Computed values

When Hf2CB in P4/nmm is calculated with DFT-HSE06, the enthalpy of formation is -0.72 eV/atom.

We ran MS2 on monoclinic Ga2AlInS6 in Cm, no. 8 (remark: doubtful: it includes the strain energy of another functional's geometry) and found that its enthalpy of formation is -0.79 eV/atom.

We ran WC on trigonal Ti2Ta2CN in P3m1, no. 156 and found that its enthalpy of formation is -0.96 eV/atom.

When orthorhombic InPt2Sr2 in Immm, no. 71 is calculated with DFT-PBEsol, the enthalpy of formation is -0.76 eV/atom.